Q: What does DFT (LDA) give for B6NP5 in Cm?
A: The theoretical widest DOS gap near the Fermi level E_F is 1.196 eV and the theoretical gap between the highest occupied and lowest unoccupied levels is 1.196 eV.

Task: estimate the HSE06@PBE result for a neutral Se-on-Cd antisite (next to 1 Se and 3 Te) in Cd2SeTe in P3m1 (36-atom cell).
Answer: theoretical widest DOS gap near the Fermi level E_F 1.002 eV and theoretical gap between the highest occupied and lowest unoccupied levels 1.002 eV

Task: estimate the HSE06@PBE result for the Se_S defect (next to 1 Hg and 3 Zn) in HgS2Zn in P63mc (1/16 substitution).
Answer: theoretical widest DOS gap near the Fermi level E_F 1.388 eV and theoretical gap between the highest occupied and lowest unoccupied levels 1.388 eV

Q: What does r²SCAN+D4 give for a neutral Bi vacancy in BiSeI in Pnma (24-atom cell)?
A: The theoretical widest DOS gap near the Fermi level E_F is 0.461 eV and the theoretical gap between the highest occupied and lowest unoccupied levels is 0.264 eV.
When undoped BiSeI (SbSI type, Pnma) is measured, the band gap is 1.32 eV.